Simulation summary

tetragonal NaMgAsO4 (I-4), silicon replacing arsenic, 1/5 substitution
functional: hybrid DFT (HSE06)
remark: doubtful: it includes the strain energy of another functional's geometry
substitutional energy: -1.8 eV

tetragonal Sr2Ag3AlSn4 (P-4m2), neutral vacant silver site (5-fold site), periodic cell with 30 atoms
functional: HSEsol
density of states within about 0.4 eV of the Fermi energy: 0.264 states/eV per atom

orthorhombic Zr3IrN (Cmcm)
functional: DFT (r2SCAN)
density of states within about 0.4 eV of the Fermi energy: 0.542 states/eV per atom

Mg4HfAg5 (P4/mmm)
functional: DFT (r2SCAN)
calculated E_gap: 0.0 eV

CdHg2Zn2Te5 (C2)
functional: Stillinger-Weber (force field)
G_VRH: 17.68 GPa
E_Hill: 47.08 GPa
Poisson's ratio (Voigt–Reuss–Hill average): 0.331
polycrystalline longitudinal sound velocity: 3.221 km/s
S-wave velocity of the polycrystalline material: 1.618 km/s
Debye temperature ΘD from the average sound velocity: 171.0 K

orthorhombic Sr2MgSb2 (Cmc2_1)
functional: DFT-PBEsol
S-wave velocity of the polycrystalline material: 2.101 km/s
Debye temperature ΘD from the average sound velocity: 216.5 K

Hf4O5 (I4/m)
functional: DFT-PBEsol
calculated E_gap: 0.0 eV

tetragonal Cu8Sn (001) (I4/mmm), 7.4 Å thin film
functional: r²SCAN+D3(BJ)
E_surf: 1.9 J/m2

orthorhombic Au2GaSn2 (110) (Cmc2_1), 8.1 Å thin film
functional: hybrid DFT (HSE06)
remark: doubtful: it includes the strain energy of another functional's geometry
E_surf: 0.6 J/m2

HfSnPtSe6, lead replacing tin in a sheet, 1/4 substitution
functional: r²SCAN+rVV10
E_vac − E_CBM: 5.4 eV

triclinic KAsH (P1)
functional: hybrid DFT (HSE06)
calculated E_gap: 2.2 eV

tetragonal Co3Si (101) (I4/mcm), 4.0 Å thin film
functional: DFT-PBEsol
E_surf: 2.2 J/m2

L11-ordered AuCu (11-20), 12.7 Å thin film
functional: DFT (r2SCAN)
density of states within about 0.2 eV of the Fermi energy: 0.315 states/eV per atom

monoclinic TiZr4In (P2/m)
functional: PET-OMat-S (machine-learned potential)
G_VRH: 26.94 GPa
E_Hill: 72.85 GPa
Poisson's ratio (Voigt–Reuss–Hill average): 0.352
polycrystalline longitudinal sound velocity: 4.207 km/s
S-wave velocity of the polycrystalline material: 2.010 km/s
Debye temperature ΘD from the average sound velocity: 240.5 K

tetragonal In2AlAsSb2 (100) (I-4m2), 6.6 Å thin film
functional: DFT-PBEsol
E_vac − E_VBM: 4.7 eV

triclinic SrAg3Ga9 (P-1), neutral vacant gallium site (5-fold site), 26-site supercell, all Δμ = 0 relative to the elemental phases
functional: hybrid DFT (HSE06)
remark: doubtful: it includes the strain energy of another functional's geometry
defect formation enthalpy ΔHf: 0.2 eV

Ti4In2C (I41/amd), Nb substituting for Ti (13-fold site), 1 in 16
functional: DFT (r2SCAN)
density of states within about 0.4 eV of the Fermi energy: 0.693 states/eV per atom

orthorhombic TiNbMo4 (010) (Cmmm), 14.3 Å thin film
functional: r²SCAN+SOC
remark: doubtful
density of states within about 0.2 eV of the Fermi energy: 1.120 states/eV per atom

antifluorite lithium oxide, cadmium replacing lithium, 6.25% Cd substitution
functional: hybrid DFT (HSE06)
calculated largest eigenvalue gap in the neighborhood of the Fermi level: 3.609 eV
calculated E_LUMO − E_HOMO: 0.471 eV
total magnetic moment per cell: 1 μB
maximum spin magnetic moment on a single atom: 0.106 μB
experiment: undoped Li2O (Fm-3m): band gap = 8.0 eV (single crystal)

triclinic LaAu3As2 (P-1)
functional: DFT-PBEsol
softest optical mode frequency at q = 0 (negative if unstable): 28.27 1/cm

Ba2Bi2LiAgS2Se4 (Amm2)
functional: DFT-PBEsol
electron effective mass m*: 0.31 m_e

Ga3Al3P4As2 (Pm), Sn substituting for As (next to 1 Al and 3 Ga), 1 in 4
functional: DFT (r2SCAN)
remark: doubtful
total magnetic moment per cell: 0.111 μB
maximum spin magnetic moment on a single atom: 0.021 μB

ScInAl2N4 (C2/m)
functional: PET-OMat-S (machine-learned potential)
formation energy: -0.9 eV per atom

BaSrLa2CoTe2O12 (R3)
functional: OFR2
remark: doubtful: it includes the strain energy of another functional's geometry
energy relative to the composition-weighted average of Ba2La2CoTe2O12 and Sr2La2CoTe2O12 in their R-3 forms: 2.516 meV atom⁻¹